Calculated properties

NaCaSb (space group Pnma) by the Wannier-Mott model (on r²SCAN's masses and permittivity) → radius of the exciton by the Wannier-Mott model 21.8 Å, binding energy of the exciton by the Wannier-Mott model 0.039 eV
GaSe (space group C2/m) by the Wannier-Mott model (on r²SCAN's masses and permittivity) → radius of the exciton by the Wannier-Mott model 13.5 Å, binding energy of the exciton by the Wannier-Mott model 0.092 eV
Ba<sub>2</sub>CuAsF<sub>2</sub> (space group R3m) by the Wannier-Mott model (on r²SCAN's masses and permittivity) → radius of the exciton by the Wannier-Mott model 28.8 Å, binding energy of the exciton by the Wannier-Mott model 0.039 eV
monoclinic Cu2SiS3 (space group Cc) by the Wannier-Mott model (on r²SCAN's masses and permittivity) → radius of the exciton by the Wannier-Mott model 19.7 Å, binding energy of the exciton by the Wannier-Mott model 0.048 eV
Hg3AsBr3 (space group P-3m1) by the Wannier-Mott model (on r²SCAN's masses and permittivity) → radius of the exciton by the Wannier-Mott model 24.6 Å, binding energy of the exciton by the Wannier-Mott model 0.044 eV
matlockite-type lead fluorobromide by the Wannier-Mott model (on r²SCAN's masses and permittivity) → radius of the exciton by the Wannier-Mott model 9.6 Å, binding energy of the exciton by the Wannier-Mott model 0.151 eV
Zn<sub>3</sub>AsCl<sub>3</sub> (space group P-3m1) by the Wannier-Mott model (on r²SCAN's masses and permittivity) → radius of the exciton by the Wannier-Mott model 11.3 Å, binding energy of the exciton by the Wannier-Mott model 0.132 eV
orthorhombic gallium(III) selenide by the Wannier-Mott model (on r²SCAN's masses and permittivity) → radius of the exciton by the Wannier-Mott model 27.2 Å, binding energy of the exciton by the Wannier-Mott model 0.039 eV
TlPd3O4 (space group Fm-3m) by the Wannier-Mott model (on r²SCAN's masses and permittivity) → radius of the exciton by the Wannier-Mott model 6.0 Å, binding energy of the exciton by the Wannier-Mott model 0.112 eV
K4HgAs2 (space group R-3m) by the Wannier-Mott model (on r²SCAN's masses and permittivity) → radius of the exciton by the Wannier-Mott model 9.7 Å, binding energy of the exciton by the Wannier-Mott model 0.161 eV
Ca<sub>2</sub>CdSb<sub>2</sub> (space group Cmc2<sub>1</sub>) by the Wannier-Mott model (on r²SCAN's masses and permittivity) → radius of the exciton by the Wannier-Mott model 39.1 Å, binding energy of the exciton by the Wannier-Mott model 0.017 eV
Li<sub>4</sub>CdSb<sub>2</sub> (space group Pmn2<sub>1</sub>) by the Wannier-Mott model (on r²SCAN's masses and permittivity) → radius of the exciton by the Wannier-Mott model 42.1 Å, binding energy of the exciton by the Wannier-Mott model 0.016 eV